{"compound": "AlAu₄Ba", "space_group": "No. 12", "method": "r2SCAN meta-GGA", "ωp [eV]": 3.88, "root-mean-square Fermi velocity [×10⁵ m/s]": 6.64, "λ × ρ0 [×10⁻¹⁶ Ω m²]": 23.0, "lowest plasma frequency ωp [eV]": 3.55, "ωp,max [eV]": 4.12, "resistivity–mean free path product along the best axis [×10⁻¹⁶ Ω m²]": 21.9}